First-principles data

We ran PBEsol+DMFT at 600 K with a fixed double counting on vanadium mononitride (P63/mmc) (double counting: fixed, bands: pbesol, kelvin: 600) and found that its spectral weight on magnetic ions normalised to the total at the poorer edge of the DMFT energy gap, assigned 0 if there is no gap or a broad band sets it is 0.00 %.
When Ti2RuO (Pmm2) is calculated with r2SCAN, the formation energy is -1.73 eV atom⁻¹.
When CrNbRuSe6 (Cm) is calculated with r²SCAN+rVV10 (remark: the magnetic order is undecided), the highest magnetic moment on any atom is 2.37 μ_B, the net magnetization is 0.00 T, the modulus of the electron spin polarization P(EF) is 0.00 % and the energy gain of the FM state over the most stable alternative spin configuration is -3 meV per magnetic atom.
When Mg2Pd6Pt (P42/mnm) is calculated with r2SCAN, the bulk modulus is 156 GPa.
When K4Pt5I6Cl12 (P-1) is calculated with r2SCAN, the mass per unit volume is 4.46 g/cm³ and the atomisation energy per atom is 3.03 eV atom⁻¹.
When Nd2ScGe2 (P4/mbm) is calculated with r2SCAN (remark: 4f moments left out), the highest magnetic moment on any atom is 0.18 μ_B, the net magnetization is 0.05 T, the modulus of the electron spin polarization P(EF) is 8 % and the energy gain of the FM state over the most stable alternative spin configuration is 9 meV per magnetic atom.
We ran r²SCAN+DMFT at 600 K with a fixed double counting, paramagnetic on Ti3TaC (C2/m) and found that its PM-state E_gap (DMFT) is 0.0 eV, its DFT+DMFT mass enhancement factor is 1.13, its Sommerfeld coefficient γ per formula unit from DMFT is 14.5 mJ/(mol K²), its instantaneous on-site magnetic moment m_inst (DMFT) is 1.58 μ_B and its DMFT persistent local moment is 0.15 μ_B.
We ran r2SCAN on GdZrO4 (P-1) and found that its highest magnetic moment on any atom is 6.89 μ_B, its net magnetization is 0.02 T and its energy gain of the FM state over the most stable alternative spin configuration is -4 meV per magnetic atom.
We ran GW (G0W0@HSE06) on Rb7Si2O7(NO3) (R3) (start: HSE06) and found that its computed energy gap is 4.10 eV.
We ran HSE06 on AlSiO2N (Cc) and found that its computed energy gap is 5.66 eV.
We ran r2SCAN on ErMnSi (Pnma) (remark: 4f moments left out) and found that its highest magnetic moment on any atom is 3.56 μ_B, its net magnetization is 0.00 T, its modulus of the electron spin polarization P(EF) is 0.00 % and its energy gain of the FM state over the most stable alternative spin configuration is -129 meV per magnetic atom.
We ran r2SCAN on BaSr3Pt3Au2 (Cmcm) and found that its cell volume per atom is 27.3 Å³ per atom.
We ran a learned potential, on a structure that the potential relaxed and DFT didn't on Li3WO5H (P1) and found that its volume of the MLFF-optimized structure without DFT optimization is 9.08 Å³ per atom, its formation energy from a machine-learning potential on its own relaxed structure without DFT relaxation is -2.186 eV atom⁻¹ and its ΔE_MLIP vs. competing phases (MLIP-relaxed, not DFT-relaxed) is 34 meV per atom.
We ran r2SCAN on the (104) surface of FeCo4Ga3 (P4/mmm) and found that its surface energy γ is 1.92 J m-2.
When NiAlO2 (C2/m) (u: 5.0, double counting: following, bands: pbesol, kelvin: 600) is calculated with PBEsol+DMFT at 600 K with U = 5 eV, paramagnetic, the PM-state E_gap (DMFT) is 0.0 eV, the DFT+DMFT mass enhancement factor is 2.28, the Sommerfeld coefficient γ per formula unit from DMFT is 16.8 mJ/(mol K²), the max. long-lived local moment mz (DMFT, PM phase) is 0.57 μ_B and the maximum instantaneous local moment along a single axis (DMFT) is 1.16 μ_B.
We ran r2SCAN on GdB2C (R-3m) and found that its formation energy is -0.54 eV atom⁻¹.
When CeY2Fe9 (R-3m) is calculated with r²SCAN with spin-orbit coupling, self-consistent, the MCA constant K from self-consistent r2SCAN calculations is -0.80 MJ/m³ and the self-consistent r2SCAN magnetic anisotropy energy per magnetic atom is -0.095 meV.
When phosphorus(V) oxide (C2) (gap: G0W0) is calculated with the Bethe-Salpeter equation (on r²SCAN's bands), the Eb^BSE (lowest singlet exciton) is 1.409 eV, the energy of the first bright exciton relative to the lowest singlet exciton is 0.000 meV, the E(first non-dark singlet) − E(S1) is 0.000 meV, the total oscillator strength of the lowest bright exciton is 1.40 per nm³, the oscillator strength f of the lowest-energy bright exciton, maximized over light polarization is 4.2 per nm³ and the exciton singlet–triplet splitting is 399.4 meV.
When Mg2IrO4 (C2/m) is calculated with r2SCAN, the formation energy is -2.06 eV atom⁻¹.
When Sr3NiZn2Sb4 (R-3m) is calculated with r2SCAN (remark: the magnetic order is undecided), the highest magnetic moment on any atom is 0.10 μ_B, the net magnetization is 0.05 T and the modulus of the electron spin polarization P(EF) is 1 %.
When TaW2N5 (P3m1) is calculated with r2SCAN, the cell volume per atom is 9.9 Å³ per atom.
When MgAl2SiO6 (Cmcm) is calculated with r2SCAN, the mass per unit volume is 3.62 g/cm³, the formation energy with respect to competing phases is 46 meV per atom and the atomisation energy per atom is 6.20 eV atom⁻¹.
When MnPdAs (Pnma) is calculated with r2SCAN, the formation energy is -0.43 eV atom⁻¹.
We ran r²SCAN+rVV10 on Sn2VO3(BO3) (P21/c) (remark: the magnetic order is undecided) and found that its highest magnetic moment on any atom is 1.41 μ_B, its net magnetization is 0.19 T, its modulus of the electron spin polarization P(EF) is 88 % and its energy gain of the FM state over the most stable alternative spin configuration is 0.0 meV per magnetic atom.